* ordered Hg₀.₅Zn₀.₅PbAs₂ (#82): GGA-PBEsol average DOS within approximately ±0.2 eV of the Fermi level 0.117 states/eV per atom
* Al₂IrRu₃Ti₂ (#123): LDA average DOS within approximately ±0.2 eV of the Fermi level 0.297 states/eV per atom
* CrNb₅ (#65), pressurized to 20 GPa: AM05 average DOS within approximately ±0.2 eV of the Fermi level 1.148 states/eV per atom
* In₃AsSb₂ (#156): BLYP average DOS within approximately ±0.2 eV of the Fermi level 0.073 states/eV per atom
* AgPdCaSi₂ (#119): AM05 average DOS within approximately ±0.2 eV of the Fermi level 0.436 states/eV per atom
* C15 Co₂Nb: LDA average DOS within approximately ±0.2 eV of the Fermi level 1.521 states/eV per atom
* Sc4CN (P2/m): HISS average DOS within approximately ±0.2 eV of the Fermi level 0.478 states/eV per atom
* AuRhNb₆ (#200): r²SCAN average DOS within approximately ±0.2 eV of the Fermi level 0.940 states/eV per atom
* Ti2MoSn (Ama2): r2SCAN+SOC average DOS within approximately ±0.2 eV of the Fermi level 1.246 states/eV per atom
* Zn₆CdZr₂ (#191): r²SCAN average DOS within approximately ±0.2 eV of the Fermi level 0.465 states/eV per atom
* ZrVAl2 (P4/mmm): LDA average DOS within approximately ±0.2 eV of the Fermi level 0.705 states/eV per atom
* PbTi₃ (#194): optB88-vdW average DOS within approximately ±0.2 eV of the Fermi level 1.272 states/eV per atom